Computed values

formula & symmetry & case & method & remark & result \\
\hline
hexagonal LaC$_{8}$ & P6/mmm & - & r2SCAN+D3(BJ) & - & electronic density of states near the Fermi level (within about 0.2 eV) 0.186 states/eV per atom \\
trigonal MoNa$_{3}$Cl$_{6}$ & P-31c & V$_{\mathrm{Cl}}^{0}$ center, 40-atom cell, from the pure elements & r2SCAN+rVV10 & - & E$_{f}$ 3.80 eV \\
SnGe5 & C2221 & N substituting for Ge (site 2 of 4), 1 in 20 & HSE & - & electronic density of states near the Fermi level (within about 0.4 eV) 0.091 states/eV per atom \\
SnNi$_{2}$Nb & - & (110) film, about 11 Å thick, with Ge for the outermost Sn & HSE & - & work function φ 4.69 eV \\
hexagonal Mo$_{2}$WC$_{3}$ & P-62m & Mo$_{\mathrm{W}}^{0}$ center, 36-atom cell, from the pure elements & HSE & doubtful: it includes the strain energy of another functional's geometry & E$_{f}$ 0.06 eV \\
YLuCl2Br4 & C2 & - & LDA (VWN) & doubtful: it includes the strain energy of another functional's geometry & excess enthalpy over a mechanical mixture of C2/m YClBr$_{2}$ and C2/m LuClBr$_{2}$ 0.109 meV per atom \\
tetragonal Ga$_{6}$Ir$_{4}$Y & I-42m & (001) surface plane, 9.2 Å film & HISS & - & work function φ 4.62 eV \\
rhombohedral VHfCr$_{2}$N$_{4}$ & R3m & (11-20) surface plane, 7.6 Å film & r²SCAN & doubtful & surface energy per unit area 2.32 J m⁻² \\